Within optB86b-vdW on r2SCAN geometries, Ti on Al's site in Ni2Al3 in P-3m1 (the lowest of the inequivalent sites) (remark: not checked against measurements) is found to have a solution energy (against bulk Ti and bulk Al) of 0.69 eV.

Within RPBE on r2SCAN geometries, a gold atom occupying a hafnium lattice site in hafnium carbide in Fm-3m (remark: not checked against measurements) is found to have a solution energy (against bulk Au and bulk Hf) of 7.01 eV.

Within optB86b-vdW on r2SCAN geometries, a cadmium interstitial defect in tantalum nitride in P-6m2 (remark: not checked against measurements; a structure wasn't relaxed in its final electronic state; a lower, disordered structure isn't counted; it pushes an atom of Ta off its site) is found to have a solution energy (against bulk Cd) of 15.05 eV.